{"compound": "amorphous indium gallium oxide with an atomic In:Ga ratio of 3:1", "system": "In atom (neighbours O at 2.13, 2.16, 2.19, 2.21 and 2.28 Å; H at 1.97 Å; nearest metal In at 3.23 Å; 1.97 Å from the defect) at an O vacancy holding one H (charge +1; as H on metal; the missing O was bonded to 4 In; nearest metals In at 2.2 Å, In at 2.3 Å, In at 2.3 Å, In at 2.4 Å and In at 3.6 Å)", "method": "LAK ΔSCF on r2SCAN geometries", "remark": "not checked against measurements; a learned potential made the glass; without the cell's charged background, about 0.2 eV higher per unit of positive charge", "indium 3d core-level binding energy minus its mean value in the film without defects [eV]": 0.27}
{"compound": "initially bare α-quartz SiO2(0001), closed by siloxane bridges, after replacing 4.9 O per nm² by S", "system": "A = 1.44 nm² per surface cell", "method": "r2SCAN+rVV10", "Ev of the slab's upper half relative to E_vac [eV]": -6.77, "LUMO level of the upper half of the slab relative to vacuum [eV]": -2.46}
{"compound": "tetragonal HfSiO4", "space_group": "I41/amd", "system": "Mn substitutional on Hf, charge 0, spin 3/2, about C2v symmetry, nucleus: Si with 4 O at 1.60 to 1.64 Å, 2.66 Å from the atom with the most spin", "method": "DD-PBE0 on HSE06 geometries", "remark": "the isotropic part lacks core polarization", "²⁹Si isotropic hf coupling (Axx + Ayy + Azz)/3 [MHz]": -5.73, "²⁹Si dipolar hyperfine coupling T (A∥ = a_iso + 2T) [MHz]": -1.05}
{"compound": "near-interface oxygen interstitial in a-HfO2/ML-MoS2", "system": "0.1 Å into the monolayer MoS2 from interface 2, bonded to 3 Hf at charge +2, bonded to 3 Hf at charge -2", "method": "HSE06+D3(BJ)", "remark": "one site in one model; its depth differs with its charge", "total spin magnetization in charge state -1 [μB]": 1, "shortest bond length of the O atom, to Hf, charge state -1 [angstrom]": 2.116, "q_IAO(O), charge state -1 [e]": -0.69, "largest local magnetic moment by Hirshfeld analysis, on O, charge state -1 [μB]": 0.67}
{"compound": "amorphous gallium zinc oxide with an atomic Ga:Zn ratio of 1:5", "system": "O atom (bonded to 3 Ga; 2.70 Å from the defect) at an O vacancy (charge 0; the missing O was bonded to 2 Ga and 1 Zn; nearest metals Ga at 1.5 Å, Ga at 1.5 Å, Zn at 2.1 Å, Zn at 3.0 Å and Zn at 3.4 Å)", "method": "LAK on r2SCAN geometries", "remark": "such values missed their lab check; a learned potential made the glass", "¹⁷O quadrupole coupling constant (C_Q) [MHz]": 5.71}
{"compound": "fourth intermediate in the aqueous cleavage of the Si-N bond of Si(NHSiH3)(NH2)2-NHSiH3 (a cluster model of silicon nitride) by two HF", "system": "3 further explicit waters, etchant at 1 mol/L, its parts already together, associative path; at this point: adduct", "method": "B3LYP-D4/C-PCM", "d(Si–N) for the bond to the leaving group [angstrom]": 1.923}
{"compound": "CoCl2(10-14) with an extra CoCl2 formula unit", "system": "reaction Co(CO)2* + 2 Cl* → CoCl2(CO)2(g) at the added Co atom (originally bonded to 4 Cl), A = 1.49 nm² per surface cell", "method": "RPBE//r2SCAN+rVV10", "remark": "not checked against measurements; another spin state is close in energy; its electronic state is in doubt", "desorption energy of the volatile etch product [eV]": 0.18}
{"compound": "amorphous In-Ga-Zn oxide (In:Ga:Zn = 5:1:3)", "system": "Ga atom (with a share of the trapped electrons; neighbours O at 1.87, 1.88 and 1.93 Å; nearest metal Zn at 2.46 Å; 1.42 Å from the defect) at an O vacancy (charge 0; the missing O was bonded to 1 In, 1 Ga and 1 Zn; nearest metals Ga at 1.4 Å, Zn at 1.6 Å, In at 2.1 Å, Zn at 3.3 Å and Zn at 3.4 Å)", "method": "HSE06 on r2SCAN geometries", "remark": "such values missed their lab check; a learned potential made the glass", "NQCC C_Q for Ga-71 [MHz]": 16.7, "electric-field-gradient (EFG) asymmetry η": 0.74}
{"compound": "(2×1)-reconstructed Si(100) surface with each dimer atom capped by a single Br", "system": "etch step (*Si)SiBr3 + Cl2(g) → *SiCl + SiBr3Cl(g) (Cl2 breaking the last Si-Si back bond; once the site has reacted with 2 Br2), 1.18 nm² slab model", "method": "r2SCAN+rVV10", "remark": "includes the strain of a crowded layer; its k-points omit Γ, so the gap may be too wide; may include the relief of strain in an etched pit", "calculated E_LUMO − E_HOMO of the reacted thin slab (surface states counted, any gas product removed) [eV]": 1.51}
{"compound": "bulk CdTe (F-43m) in which 1.56% of the tellurium sites are occupied by chlorine (impurity density 2.3×10²⁰ cm⁻³)", "system": "periodic impurity array (q = 0), undoped r2SCAN+rVV10 latt. params., w/o SOC", "method": "LAK on r2SCAN geometries", "remark": "not checked against measurements", "doped-to-undoped band velocity ratio at the Fermi surface, corrected for supercell band folding": 0.92, "retained spectral weight (unfolded band, Fermi surface) [%]": 70, "fraction of the band's weight on chlorine at the Fermi surface [%]": 2.5, "host band weight on the substitution site before doping (at the Fermi surface) [%]": 0.9}
{"compound": "wurtzite BeO", "space_group": "P63mc", "system": "Cl migration by the vacancy mechanism, path: the lowest for long-range travel within one plane, on O's site, paired with a vacancy of O, charge +3", "method": "DFT-PBEsol", "remark": "the pair may not be bound; not checked against measurements", "Em [eV]": 2.40}
{"compound": "4H-SiC", "system": "Si on the C site neighboring a Mg substitutional on Si, 4H polytype, charge -1, spin 1/2, on the quasi-cubic site of C and the quasi-cubic site of Si, about C3v symmetry, nucleus: C with 3 Si at 1.81 to 1.84 Å and 1 Mg at 2.03 Å, 3.17 Å from the atom with the most spin, mean of 3 alike", "method": "DD-PBE0 on HSE06 geometries", "isotropic ¹³C hyperfine coupling constant [MHz]": 22.9, "dipolar ¹³C hyperfine coupling constant T (A∥ = a_iso + 2T) [MHz]": 6.22, "local spin population from Voronoi analysis [electrons]": 0.064}